## Y<sub>2</sub>Ni<sub>2</sub>Cu (Immm)
r2SCAN results
states at the Fermi level per eV per atom of its element (Y 4d): 0.71
states at the Fermi level per eV per atom of its element (Ni 3d): 0.34
states at the Fermi level per eV per atom of its element (Cu 3d): 0.089

## Fe(CO<sub>3</sub>)<sub>2</sub> (P-3)
r2SCAN+U+rVV10 results
states at the Fermi level per eV per atom of its element (Fe 3d): 0.11
states at the Fermi level per eV per atom of its element (C 2p): 0.002
states at the Fermi level per eV per atom of its element (O 2p): 0.26

## HfTa3Ga2 (Fmm2)
r2SCAN results
states at the Fermi level per eV per atom of its element (Hf 5d): 0.60
states at the Fermi level per eV per atom of its element (Ta 5d): 0.66
states at the Fermi level per eV per atom of its element (Ga 4s): 0.006
states at the Fermi level per eV per atom of its element (Ga 4p): 0.083

## Ba<sub>3</sub>MgIn (Cmcm)
r2SCAN results
states at the Fermi level per eV per atom of its element (Ba 5d): 0.62
states at the Fermi level per eV per atom of its element (In 5s): 0.020
states at the Fermi level per eV per atom of its element (In 5p): 0.73

## VPdCu (P4/nmm)
r2SCAN results
states at the Fermi level per eV per atom of its element (V 3d): 0.97
states at the Fermi level per eV per atom of its element (Pd 4d): 0.28
states at the Fermi level per eV per atom of its element (Cu 3d): 0.091

## Ca<sub>2</sub>YPd<sub>3</sub> (Cmmm)
r2SCAN results
states at the Fermi level per eV per atom of its element (Ca 3d): 0.35
states at the Fermi level per eV per atom of its element (Y 4d): 0.76
states at the Fermi level per eV per atom of its element (Pd 4d): 0.093

## Mg<sub>3</sub>Cu<sub>2</sub> (P-3m1)
r2SCAN results
states at the Fermi level per eV per atom of its element (Cu 3d): 0.053

## VSbS<sub>2</sub> (C2/c)
r2SCAN results
states at the Fermi level per eV per atom of its element (V 3d): 0.74
states at the Fermi level per eV per atom of its element (Sb 5s): 0.053
states at the Fermi level per eV per atom of its element (Sb 5p): 0.32
states at the Fermi level per eV per atom of its element (S 3p): 0.14

## Th<sub>3</sub>In<sub>5</sub> (Cmcm)
r2SCAN results
states at the Fermi level per eV per atom of its element (Th 6d): 0.62
states at the Fermi level per eV per atom of its element (Th 5f): 0.21
states at the Fermi level per eV per atom of its element (In 5s): 0.023
states at the Fermi level per eV per atom of its element (In 5p): 0.22

## Y<sub>2</sub>AuAl<sub>6</sub>Si<sub>4</sub> (R-3m)
r2SCAN results
states at the Fermi level per eV per atom of its element (Y 4d): 0.53
states at the Fermi level per eV per atom of its element (Au 5d): 0.023
states at the Fermi level per eV per atom of its element (Al 3p): 0.12
states at the Fermi level per eV per atom of its element (Si 3p): 0.11

## CaNiRhP2 (I-4m2)
r2SCAN results
states at the Fermi level per eV per atom of its element (Ca 3d): 0.28
states at the Fermi level per eV per atom of its element (Ni 3d): 0.87
states at the Fermi level per eV per atom of its element (Rh 4d): 0.74
states at the Fermi level per eV per atom of its element (P 3p): 0.29

## Y2Cu12Al5 (R-3m)
r2SCAN results
states at the Fermi level per eV per atom of its element (Y 4d): 1.31
states at the Fermi level per eV per atom of its element (Cu 3d): 0.11
states at the Fermi level per eV per atom of its element (Al 3p): 0.35

## Ag<sub>2</sub>AlSnSe<sub>4</sub> (I-4)
r2SCAN+rVV10 results
states at the Fermi level per eV per atom of its element (Ag 4d): 0.053
states at the Fermi level per eV per atom of its element (Al 3p): 0.084
states at the Fermi level per eV per atom of its element (Sn 5s): 0.64
states at the Fermi level per eV per atom of its element (Sn 5p): 0.013
states at the Fermi level per eV per atom of its element (Se 4p): 0.39

## Fe<sub>2</sub>Ga (P-62m)
r2SCAN results
states at the Fermi level per eV per atom of its element (Fe 3d): 0.36
states at the Fermi level per eV per atom of its element (Ga 4s): 0.038
states at the Fermi level per eV per atom of its element (Ga 4p): 0.19

## Sr3Ir2Ge4 (C2/m)
r2SCAN results
states at the Fermi level per eV per atom of its element (Sr 4d): 0.49
states at the Fermi level per eV per atom of its element (Ir 5d): 0.55
states at the Fermi level per eV per atom of its element (Ge 4s): 0.033
states at the Fermi level per eV per atom of its element (Ge 4p): 0.40

## HfAu<sub>8</sub> (I4/mmm)
r2SCAN results
states at the Fermi level per eV per atom of its element (Hf 5d): 1.19
states at the Fermi level per eV per atom of its element (Au 5d): 0.11

## ScMgPdAl (F-43m)
r2SCAN results
states at the Fermi level per eV per atom of its element (Sc 3d): 0.53
states at the Fermi level per eV per atom of its element (Pd 4d): 0.089
states at the Fermi level per eV per atom of its element (Al 3p): 0.13

## Li<sub>4</sub>Np<sub>3</sub>VSe<sub>8</sub> (R-3m)
r2SCAN results
states at the Fermi level per eV per atom of its element (Np 6d): 0.062
states at the Fermi level per eV per atom of its element (Np 5f): 0.62
states at the Fermi level per eV per atom of its element (V 3d): 0.50
states at the Fermi level per eV per atom of its element (Se 4p): 0.078

## Pd<sub>2</sub>Te<sub>3</sub> (R-3m)
r2SCAN+rVV10 results
states at the Fermi level per eV per atom of its element (Pd 4d): 0.33
states at the Fermi level per eV per atom of its element (Te 5s): 0.032
states at the Fermi level per eV per atom of its element (Te 5p): 0.55

## Y<sub>3</sub>P<sub>2</sub>Se (I4/mmm)
r2SCAN results
states at the Fermi level per eV per atom of its element (Y 4d): 0.41
states at the Fermi level per eV per atom of its element (P 3p): 0.071
states at the Fermi level per eV per atom of its element (Se 4p): 0.059

## WPdB (Cmcm)
r2SCAN results
states at the Fermi level per eV per atom of its element (W 5d): 0.71
states at the Fermi level per eV per atom of its element (Pd 4d): 0.26
states at the Fermi level per eV per atom of its element (B 2p): 0.072

## BaPt<sub>2</sub>Zn<sub>3</sub> (Cmcm)
r2SCAN results
states at the Fermi level per eV per atom of its element (Ba 5d): 0.85
states at the Fermi level per eV per atom of its element (Pt 5d): 0.18
states at the Fermi level per eV per atom of its element (Zn 3d): 0.010

## PdPtZn6 (P4/mmm)
r2SCAN results
states at the Fermi level per eV per atom of its element (Pd 4d): 0.15
states at the Fermi level per eV per atom of its element (Pt 5d): 0.19
states at the Fermi level per eV per atom of its element (Zn 3d): 0.007

## V<sub>6</sub>Ga<sub>2</sub>C (I4/mmm)
r2SCAN results
states at the Fermi level per eV per atom of its element (V 3d): 0.58
states at the Fermi level per eV per atom of its element (Ga 4s): 0.004
states at the Fermi level per eV per atom of its element (Ga 4p): 0.059
states at the Fermi level per eV per atom of its element (C 2p): 0.027